Calculated properties

formula; space group; system; method; remark; result
CuBiO2; No. 194; -; r2SCAN; -; calculated smallest direct gap 1.565 eV
ScZn2SbO6; R3; -; DD-RSH-CAM; -; calculated smallest direct gap 5.967 eV
Sc3AsS2Se4; No. 8; +2.25% uniaxial strain along [010], other dimensions held; HSE06+D3(BJ); -; "calculated smallest direct gap 1.629 eV; energy relative to the unstrained cell 4.131 meV/atom; uniaxial stress, positive in tension 2.667 GPa"
ZnC4H4O4; C2; -; HSE12; -; calculated smallest direct gap 7.662 eV
Lu2Y2GaN5; R-3m; -; HSE06; -; "calculated smallest direct gap 2.097 eV; hole mass (harmonic mean over directions) 0.481 m_e; shear modulus (Hill average) 83.86 GPa; Young's modulus (Hill average) 218.4 GPa; elastic constant C11 324.7 GPa; elastic constant C12 140.1 GPa"
Al2GeTe; No. 122; +2.25% shear strain between [100] and [001]; HSE06; -; calculated smallest direct gap 1.591 eV
indium tantalate; No. 88; on the lattice of BiTaO4; LDA; -; calculated smallest direct gap 2.243 eV
GaInAl2N4; No. 38; -; HSE12s+SOC; -; calculated smallest direct gap 3.171 eV
HgCd2MgSe4; No. 121; -; HLE17; -; calculated smallest direct gap 1.501 eV
In2ZnCu2Se3S2; No. 8; -; evGW0@r2SCAN; -; calculated smallest direct gap 0.587 eV
inverse spinel cadmium stannate; No. 74; -; r2SCAN+D3(BJ); -; calculated smallest direct gap 0.846 eV
In4Al2As3Bi3; No. 156; on the lattice of In4Al2As3Sb3; HISS+SOC; -; calculated smallest direct gap 0.159 eV
Zn4CdSSe4; No. 160; -; HSE12s; -; "calculated smallest direct gap 1.982 eV; hole mass (harmonic mean over directions) 0.437 m_e"
Co2LuLaSi2; No. 74; -1.2% uniaxial strain along [100]; r2SCAN; doubtful: the gap is so narrow that the bands may be crossed or inverted; calculated smallest direct gap 0.042 eV
BiTaLi2O6; No. 146; +1.5% biaxial strain in the (0001) plane, other dimensions held; BLYP; -; calculated smallest direct gap 1.782 eV
Sn2Cd2P3Sb; No. 5; -; PBEsol; doubtful: the gap is so narrow that the bands may be crossed or inverted; calculated smallest direct gap 0.067 eV
CdCu2SiS2Te2; No. 5; -1% uniaxial strain along [001]; DD-r2SCANH; -; calculated smallest direct gap 1.755 eV
AuAgBr6; R-3; -; HSE06; -; calculated smallest direct gap 1.065 eV
TlRbSe; No. 160; -; PBE0; -; calculated smallest direct gap 2.869 eV
RbNaZn2Sb2; P-3m1; -; HSE06; -; calculated smallest direct gap 1.268 eV
CdPdF6; No. 148; -; HSE06; -; calculated smallest direct gap 3.920 eV
AgBaP; No. 187; -1.5% uniaxial strain along [0001]; rSCAN; -; calculated smallest direct gap 0.896 eV
ordered LiCl0.75Br0.25; No. 221; -; PBEsol; -; calculated smallest direct gap 5.931 eV
AlInSbBi; Pmm2; -0.8% biaxial strain in the (010) plane; PBE0; doubtful: the run may have ended in a false, metastable or unconverged electronic or spin state; calculated smallest direct gap 0.367 eV